First-principles data

Compound & Space group & Case & Functional & Remark & Result \\
\hline
clean Ru(0001) surface & - & Ru atom (bonded to 8 C) of intact adsorbed RuCpEt(CO)2, adsorption density 0.99 nm⁻² & RPBE ΔSCF on r2SCAN+rVV10 geometries & its lab check passed, but had no case like this; at best metastable, as a reacted form is lower; less sure for a transition metal in a compound & Ru 3d5/2 core-level binding energy relative to E$_F$ (calibrated against one experimental peak) 280.58 eV; Ru 3d5/2 BE shift from the substrate signal 0.59 eV \\
COOH* dissociation to CO$_2$* + H* at the (211) surface of iridium & - & - & r2SCAN+rVV10//rev-vdW-DF2 & the same calculation in rev-vdW-DF2 missed its lab check & E$_a$ from the adsorbed reactant 1.09 eV \\
RhAl(110)/FE-Hf$_{0.5}$Zr$_{0.5}$O$_2$(001) (Pca2_1)/RhAl(110) junction at zero bias (short circuit) & - & 8 cation planes thick, ordered alloy, CsCl-type RhAl strained to fit the film, abrupt single-domain model, polarization counted from cubic fluorite, polarized from bottom to top, with one O vacancy in the outermost layer at the top interface, one per 79 Å², neutral cell & r2SCAN+rVV10 & not checked against measurements & post-relaxation distance from the vacant lattice site to the closest Zr 2.02 Å; post-relaxation distance from the vacant lattice site to the closest Rh 2.10 Å; post-relaxation distance from the vacant lattice site to the closest O 2.11 Å; post-relaxation distance from the vacant lattice site to the closest Hf 1.85 Å; post-relaxation distance from the vacant lattice site to the closest Al 2.82 Å \\
N_O defect in amorphous InGaZnO$_4$ with a low mass density of 5.24 g cm⁻³ & - & O site originally coordinated by two Ga at 1.84 and 1.84 Å and one Zn at 2.04 Å & r²SCAN & a learned potential made the glass; not checked against measurements, and a related check on crystals missed; one site in one model & energy change on filling the oxygen vacancy from ½N$_2$ (charge 0 before and -1 after, Fermi level at the conduction band edge, negative if favourable) 0.61 eV; energy change on filling the oxygen vacancy from ½N$_2$ (charge +2 before and -1 after, Fermi level at the conduction band edge, negative if favourable) -0.07 eV \\
zinc-blende InP & F-43m, #216 & O at the P position, charge state -1, free-carrier scattering neglected, defect concentration 1 × 10²⁰ cm⁻³ & r2SCAN + T-matrix and Boltzmann transport & this method missed its lab check on dopants that give free carriers; the defect's scattering is probably a little low & phonon thermal conductivity at 300 K with mean free paths limited to 20 nm by boundary scattering 3.73 W/m-K; phonon thermal conductivity at 300 K with mean free paths limited to 100 nm by boundary scattering 8.31 W/m-K; phonon thermal conductivity at 300 K with mean free paths limited to 1000 nm by boundary scattering 17.4 W/m-K \\
clean Cu(111) surface & - & H2O adsorbed on a full inhibitor layer of acetic acid (bound by AcOH → C2H3O2* + ½ H2; 6.7 per nm²), A = 1.48 nm² per cell & RPBE//r2SCAN+rVV10 & r2SCAN+rVV10 missed its lab check on layers' densities and losses; includes a rearrangement of the surface & adsorption energy for molecular (undissociated) adsorption, negative if favorable 0.70 eV \\
a free-standing (110) film of 6 cation layers cut from tetragonal (P42/nmc) ZrO2 & - & indexed on a 3.6 × 3.6 × 5.2 Å cell, with 2 × (O replaced by NH) on each face per 26 Å² cell & r2SCAN+rVV10 & not checked against measurements; it may have no barrier to the lower form; only metastable & abs. IP polar displacement, cations vs. anions, film center 0.063 Å; magnitude of the cation off-centring relative to the anions, perpendicular to the surface, at the centre of the film 0.000 Å \\
gas-phase CF$_3$CH$_2$CHF$_2$ fragmenting into CF$_3$CH$_2$CHF and atomic fluorine & - & parent molecule: 1,1,1,3,3-pentafluoropropane & CCSD(T)//ωB97X-D3(BJ) & not checked against measurements & dissociation energy at 0 K 5.10 eV \\
substitutional Y on the Ga site at the 180° domain wall lying in the (21-30) plane of wurtzite GaN & - & IDB*, kink density 1 per 2.5 cells, wall displacement via kink migration, charge 0, wall coverage one defect per 87 Å² & LDA on r2SCAN+rVV10 geometries & not checked against measurements & energy barrier for the domain wall to step through the defect in the easier direction 0.836 eV; activation energy for the domain wall to step through the defect (harder direction) 0.849 eV; highest overall energy barrier for domain-wall motion past the defect in the easier direction 1.323 eV; largest overall uphill energy for the domain wall to get past the defect, harder of the two directions 1.403 eV; pristine-wall migration barrier for the same area of wall 1.146 eV \\
H$_2$O on the silicon-terminated IrSi(011) surface, Miller index referred to axes b < a < c & - & - & rev-vdW-DF2 & this method missed its lab check on binding energies & Gibbs adsorption energy within the harmonic approximation at 200 °C and 10 Pa 0.39 eV; Gibbs adsorption energy within the harmonic approximation at 300 °C and 10 Pa 0.61 eV; Gibbs adsorption energy within the harmonic approximation at 400 °C and 10 Pa 0.83 eV \\
bulk crystalline CaF$_2$ & Fm-3m & etch reaction CaF2(s) + 2 Hacac(g) → Ca(acac)2(g) + 2 HF(g) & rev-vdW-DF2//r2SCAN+rVV10 & only r2SCAN+rVV10 has a lab check's verdict & net reaction energy per atom removed 3.13 eV \\
Si$_{0.5}$Ge$_{0.5}$(100) with Si–OH and Ge–H on every dimer, alternating sides along the dimer row & - & C atom (in C5H8O2; bonded to H and 2 C) of reacted acetylacetone (enol) (inserted into a surface Ge-Si bond), adsorption density 0.82 nm⁻² & HSE06 ΔSCF on r2SCAN+rVV10 geometries & one random arrangement of the alloy; other products may be lower & C 1s BE (vs. E$_{vac}$ of the adsorbate-free surface, one-point calibration to experiment) 288.58 eV \\
WZ GaN(0001) between (0001)-oriented hafnium plates with no voltage across them & - & 8 cation planes thick, hcp Hf strained to fit the film, single domain & LDA on r2SCAN+rVV10 geometries & not checked against measurements; an interface reacted & internal electric field along the film normal (positive along the polarization) 6.3 MV/cm \\
an isolated pair of neutral O and Rb atoms & - & lowest electronic state found, relative to the separate atoms & scalar-relativistic Hartree-Fock & not checked against measurements & V(r = 0.15 Å) 9850.3 eV; V(r = 0.2 Å) 5733.2 eV; V(r = 0.25 Å) 3699.6 eV; V(r = 0.3 Å) 2449.3 eV; V(r = 0.35 Å) 1671.3 eV; V(r = 0.4 Å) 1176.5 eV \\
gas-phase dissociative ionization e⁻ + Si(O)MeF → Si(O)Me⁺ + F + 2 e⁻ & - & - & PBE0-D3(BJ)//ωB97X-D3(BJ) & not checked against measurements & thermochemical threshold E$_{th}$(0 K) 14.46 eV \\
unsupported (011) nanosheet comprising 8 cationic layers of orthorhombic Pca21-Hf$_{0.5}$Zr$_{0.5}$O$_2$ & - & polar axis along [001], Hf and Zr ordered in alternate layers, 1×2 supercell, OH⁻ and H⁺ adsorbed on the positive and negative faces respectively, 1 of each per 75 Å² & r2SCAN+rVV10 & not checked against measurements & average net cation charge from Bader analysis in cation layer 1, counted from the face with positive bound charge 2.62 e; average net cation charge from Bader analysis in cation layer 2, counted from the face with positive bound charge 2.65 e; average net cation charge from Bader analysis in cation layer 3, counted from the face with positive bound charge 2.66 e; average net cation charge from Bader analysis in cation layer 4, counted from the face with positive bound charge 2.67 e; average net cation charge from Bader analysis in cation layer 5, counted from the face with positive bound charge 2.67 e; average net cation charge from Bader analysis in cation layer 6, counted from the face with positive bound charge 2.66 e \\
beta-Si3N4 & P63/m & O on N's site next to P on Si's site, charge +1, spin 1/2, on the N site with 3 Si at a mean 1.73 Å, about Cs symmetry, nucleus: N with 1 P at 1.66 Å and 2 Si at 1.78 to 1.79 Å, 1.66 Å from the atom with the most spin, mean of 2 alike & HSE06 & this charge is never the stable one & p-orbital spin population in the atom's PAW sphere 0.065 electrons \\
a-In-Zn-O (cation ratio In:Zn = 1:3) & - & Zn atom (bonded to 4 O; 2.92 Å from the defect) at interstitial H (charge +1; as a hydroxyl; nearest metals Zn at 2.4 Å, Zn at 2.4 Å, Zn at 2.5 Å, Zn at 2.9 Å and Zn at 2.9 Å) & r²SCAN & such values missed their lab check; a learned potential made the glass & ⁶⁷Zn quadrupole coupling C_Q (eQV_zz/h) 18.2 MHz; asymmetry parameter η of the electric field gradient tensor 0.43 \\
Ir$_2$P & Fm-3m, #225 & - & RPBE & not checked against measurements; the phonons aren't converged; the lattice has imaginary phonons at 295 K in one or more functionals & ρ₀λ product (constant mean free path approximation) 9.40 ×10⁻¹⁶ Ω m² \\
cyclic surface species cyclo[CH(SiI$_3$)CHCHCHCH] on the mixed nickel/silicon-terminated NiSi(111) face & - & - & RPBE//rev-vdW-DF2 & the same calculation in rev-vdW-DF2 missed its lab check & adsorbate binding energy (negative = attractive) -0.52 eV; formation energy referenced to gas-phase HI, SiH$_4$, CH$_4$ and H$_2$ 4.35 eV \\
reaction MoO(OH)$_2$(g) + e⁻ → MoO(OH)⁻(g) + OH(g) & - & - & CCSD(T)//ωB97X-D3(BJ) & not checked against measurements; some of this molecule's thresholds have a large triples correction; a ground state's spin is unsure & thermochemical threshold E$_{th}$(0 K) 3.30 eV \\
a-Ga-Zn-O (cation ratio Ga:Zn = 1:5) & - & Zn atom (neighbours O at 1.96, 1.99 and 2.02 Å; H at 1.70 Å; nearest metal Zn at 2.80 Å; 1.7 Å from the defect) at interstitial H (charge -1; as H on metal; nearest metals Zn at 1.7 Å, Zn at 1.8 Å, Zn at 2.6 Å, Zn at 3.3 Å and Zn at 3.3 Å) & HSE06 on r2SCAN geometries & such values missed their lab check; a learned potential made the glass; usually not the lowest form at this charge & ⁶⁷Zn quadrupole coupling C_Q (eQV_zz/h) -10.2 MHz; asymmetry parameter η of the electric field gradient tensor 0.62 \\
a-In-Ga-O (cation ratio In:Ga = 2:1) & - & In atom (neighbours O at 2.12, 2.16, 2.20, 2.23 and 2.25 Å; nearest metal Ga at 3.04 Å; 2.1 Å from the defect) with the most spin in its sphere at an O vacancy (charge +1; the missing O was bonded to 1 In and 2 Ga; nearest metals Ga at 2.0 Å, In at 2.1 Å, Ga at 2.6 Å, Ga at 2.9 Å and In at 3.6 Å) & HSE06 on r2SCAN geometries & a learned potential made the glass; the structure isn't a minimum in HSE06; it may ionize in a larger cell; this form is never the stable one in HSE06 & spin-up minus spin-down s-electron count in the atomic PAW sphere 0.090 electrons; p-orbital spin population in the atom's PAW sphere 0.044 electrons; atomic d spin population ρ$_d$ within the PAW radius 0.010 electrons \\
monoclinic HfO$_2$ & P2$_1$/c, #14 & Sc at the Hf position, charge-state-specific ground-state geometry & DD-r2SCAN & not checked against measurements & Ω$_{rel}$ for q = -1 with E$_F$ at the valence-band maximum 1.4 Å³; relaxation volume (charge state -1, electron reservoir at the CBM) 0.2 Å³; rate of change of the formation energy with equibiaxial tensile strain in (001), charge -1, Fermi level at the top of the valence band -31 meV/%; strain derivative of the defect formation energy under uniaxial tension along [100], charge state -1, Fermi level at the VBM -48 meV/% \\